DFT results

Formula & Space group & Case & Theory & Result \\
\hline
(101)-oriented PbBaCl$_4$ surface & P4/mmm & d$_{slab}$ = 16.3 Å & LDA & ionization energy 7.2 eV \\
(010)-oriented Zn$_2$Hg$_2$STe$_3$ surface & Cm & d$_{slab}$ = 4.3 Å & HSE12 & computed smallest direct gap 3.137 eV \\
CoTeMoO$_6$ & - & freestanding sheet & HSE06 & ionization energy 7.9 eV \\
(10$\bar{1}$0)-oriented SnRhLa surface & P$\bar{6}$2m & d$_{slab}$ = 12.8 Å & r²SCAN & mean distance to the nearest neighbour 2.842 Å; distance between the film's outermost nuclei 11.53 Å; shortest distance between two atoms 2.679 Å \\
Fr2MoOCl5 & I4mm & (100) surface, 3.6 Å film & HSEsol & net moment 0.1 μB/atom \\
Pd$_3$NiSi$_4$ & I4mm & - & SevenNet-0 (machine-learned potential) & energy of formation -0.4 eV/atom \\
PbGeSn$_4$S$_4$TeSe & Cm & - & PET-MAD-S 1.6 (machine-learned potential) & highest zone-centre vibration of the computed cell 244.9 cm⁻¹ \\
(100)-oriented tetragonal cesium strontium chloride surface & - & d$_{slab}$ = 7.8 Å & HSE12s & electron affinity 1.6 eV \\